{"formula": "Lu-doped antipolar orthorhombic Pbca Hf0.5Zr0.5O2 with 6.25% Lu on the cation sites and 1.56% charge-compensating O vacancies on the O sites", "case": "lattice-matched to the polar phase's (111) plane under +2% biaxial strain, own minimum-energy orientation, cation disorder from a single Hf15Zr15Lu2O63 SQS", "xc": "r²SCAN+rVV10", "effective coordination number of O": 3.4, "mean bond length of O [Å]": 2.154}
{"formula": "OH-terminated amorphous SiO2 (4.1 OH nm⁻²)", "case": "band of the N-C stretch of CH2 bonded to C and N (mixed with the N-C stretch of CH3 bonded to N; one mode per cell) at the reacting site after the step (O)2Hf(NEtMe)2* + H2O → (O)2Hf(NEtMe)(OH)* + HNEtMe (earlier: Hf(NEtMe)4 binds at O-H and loses NEtMe as HNEtMe, then the grafted group loses NEtMe as HNEtMe to another O-H), in-plane cell area of 1.5 nm²", "xc": "GGA-PBEsol", "remark": "not checked against measurements; one small patch, and a learned potential made the glass; the product may have lower forms; rough, from few k-points", "infrared intensity (per cell, summed over both in-plane directions) [km/mol]": 72}
{"formula": "C", "sg": "Fd-3m", "case": "Bi on C's site, neutral, 1 unpaired electron", "xc": "PBEsol (partly with r²SCAN force constants) + T-matrix", "remark": "not checked against measurements; leaves out scattering by the defect's spin or reorientation; from a small supercell, whose images affect the defect strongly", "lowest resonant phonon-scattering frequency (sharp or broad, from the scattering phase shifts) [THz]": 3.8}
{"formula": "lone germanium adatom on a hexagonal BN monolayer", "xc": "HSE06//r²SCAN+rVV10", "remark": "the same calculation in r2SCAN+rVV10 missed its lab check on barriers", "hopping diffusion barrier in the easiest direction [eV]": 0.284}